Simulation summary

Experiment gives GaPO4 (P3121) a formation enthalpy of -1413 kJ/mol (trigonal). We ran rSCAN on α-GaPO4 (remark: doubtful: it includes the strain energy of another functional's geometry) and found that its formation energy from the elements is -2.2 eV per atom.
When Ti2HfCN2 in P3m1 is calculated with GGA-PBEsol, the formation energy from the elements is -1.6 eV per atom.
When NiCu in Cmmm is calculated with DFT-LDA, the formation energy from the elements is 0.1 eV per atom.
We ran GGA-PBE on Ni2HfMnO6 in R3 (remark: not the ground state) and found that its formation energy from the elements is -1.7 eV per atom.
We ran GGA-PBEsol on LuBiSc2O6 in P4/mmm and found that its formation energy from the elements is -2.6 eV per atom.
We ran GGA-PBEsol on K3NbO8 in I-42m and found that its formation energy from the elements is -1.5 eV per atom.
We ran DFT-LDA on Sn2SSe in R-3m and found that its formation energy from the elements is -0.4 eV per atom.
When SnGeO4 in P-421m is calculated with GGA-PBEsol (remark: doubtful: it includes the strain energy of another functional's geometry), the formation energy from the elements is -1.7 eV per atom.
We ran GGA-PBEsol on Ag2CuAl2 in I4/mmm and found that its formation energy from the elements is -0.1 eV per atom.
When Pt2Cu3Al3 in P-6m2 is calculated with GGA-PBEsol (remark: doubtful: it includes the strain energy of another functional's geometry), the formation energy from the elements is -0.4 eV per atom.
Experimentally, NaNO3 (R-3c) has a formation enthalpy of -111 kcal/mol, or -0.963 eV/atom. We ran r²SCAN on NaNO3 in R3m and found that its formation energy from the elements is -1.0 eV per atom.
When Hf2SiGeO8 in I-4 is calculated with MACE-MPA-0+D3(BJ) (machine-learned potential), the formation energy from the elements is -3.1 eV per atom.
We ran PET-MAD-S 1.6 (machine-learned potential) on KTlCl2 in P-3m1 and found that its formation energy from the elements is -1.7 eV per atom.
We ran vdW-DF-cx on Ag2ZnO2 in P21/c and found that its formation energy from the elements is -0.6 eV per atom.
We ran r²SCAN on BaCa2Ti3O9 in Cmmm and found that its formation energy from the elements is -3.4 eV per atom.
When Pt3Zn3AlSi in Amm2 is calculated with PW91 (remark: doubtful: it includes the strain energy of another functional's geometry), the formation energy from the elements is -0.5 eV per atom.